DFT results

According to r2SCAN, an O atom (bonded to 1 In, 2 Ga and 1 Zn; 2.99 Å from the defect) at an O vacancy holding one H (charge +1; as H on metal; the missing O was bonded to 3 Ga; nearest metals Ga at 1.6 Å, Ga at 2.1 Å, Ga at 2.7 Å, Ga at 2.8 Å and In at 3.3 Å) in melt-quenched amorphous InGaZnO$_{4}$ (quench rate 3 K/ps) (remark: not checked against measurements; a learned potential made the glass; includes a lasting rearrangement of the glass; without the cell's charged background, about 0.2 eV higher per unit of positive charge; with the core hole its sign may differ) has an initial-state contribution to the O 1s binding energy shift from the average over O atoms in the defect-free film of -0.15 eV and an initial-state O 1s core-level binding energy shift relative to the same atom in the defect-free structure of -0.08 eV.